At the r2SCAN+rVV10 level, trigonal La<sub>2</sub>GdSb<sub>3</sub> [P-3m1] shows a magnetic moment on the gadolinium atom of 7.07 μB. According to r²SCAN, tetragonal MoRh<sub>6</sub>Ga [P4/mmm] has an unscreened free-electron (Drude) plasma energy of 4.80 eV, a minimum principal-axis bare plasma energy ħω_p,min of 3.87 eV, a lowest plasmon energy of 22.02 eV, a plasmonic figure of merit −ε′/ε″ at 633 nm of 0.02, an absorptance averaged over the solar spectrum in the opaque limit of 30 % and a daylight transmission at 10 nm thickness of 7 %.